First-principles data

## Sc3Ga4Ge2 (scandium gallium germanide) [No. 189], (10-10) surface plane, 17.8 Å film
r2SCAN results
computed band-gap energy: 0.00 eV

## SiC2N4 [No. 224], tin substitutional on silicon, 12.5% Sn
PBEsol results
average bond length at the dopant site (4 nearest neighbors): 2.001 Å
ΔV/V (per-atom volumes): -1.978 %

## Ba2Au5Ga intermetallic [No. 107], (100) surface plane, 9.8 Å film
optB88-vdW results
work function φ: 4.11 eV

## InSnSe3 [P-1], (001) surface, 14.4 Å film
HSE06 results
computed band-gap energy: 0.00 eV